crystal	system	method	remark	result
hydroxylated α-cristobalite SiO$_2$(101) (single silanols, 4.9 OH/nm²)	C atom (in C4H11N2, which has no bond to the surface; bonded to 3 H and C) of reacted N,N'-dimethylacetamidine (turned into C4H11N2 (with H from the slab, with no bond to the surface)), areal coverage of 0.61 per square nanometer	r2SCAN on r2SCAN+rVV10 geometries	other products may be lower	initial-state Bader charge of C (no core hole) 0.02 e; Bader atomic charge q(C) in the core-hole final state, hole charge counted -1.14 e; screening electrons gained by the adsorbate with the core hole (Bader count, which overstates charge transfer) 0.08
Ru(0001), with a full layer of H in fcc hollows	C atom (bonded to H, C and N; one of 2 alike) of intact adsorbed 1,3-dimethylimidazol-2-ylidene, coverage 0.99 per nm²	r2SCAN on r2SCAN+rVV10 geometries	at best metastable, as a reacted form is lower; the hole is probably overscreened in this small cell; a charge-transfer final state, so the main line may lie higher	Bader atomic charge q(C) in the core-hole final state, hole charge counted -0.84 e; screening electrons gained by the adsorbate with the core hole (Bader count, which overstates charge transfer) 0.70
bare Mo(110)	C atom (bonded to O and W, and to 3 Mo of the surface; C-O 1.36 Å, C-W 2.46 Å, C-surface Mo 2.03 to 2.30 Å; one of 2 alike) of intact adsorbed W(CO)6, coverage 0.89 per nm²	r2SCAN on r2SCAN+rVV10 geometries	partly dissociated, with a bond stretched by over 18%	initial-state Bader charge of C (no core hole) -0.23 e; Bader atomic charge q(C) in the core-hole final state, hole charge counted -0.73 e; screening electrons gained by the adsorbate with the core hole (Bader count, which overstates charge transfer) 1.06; range (max − min) of C 1s shifts over like atoms in the initial-state approximation 0.10 eV